compound	symmetry	functional	remark	result
Hf₃SSe₅	R3	rVV10	-	E_form -1.3 eV per atom
MnZnCo2Se4	P-42m	r²SCAN	doubtful: the cells may be in different spin or electronic states, so their differences needn't come from the stated change	maximum phonon frequency at Γ (simulation cell) 254.7 cm⁻¹; largest atomic spin magnetic moment 4.308 μ_B; formation energy referenced to the P-43m phases of MnCo₃Se₄ and MnZn₃Se₄ 89.82 meV atom⁻¹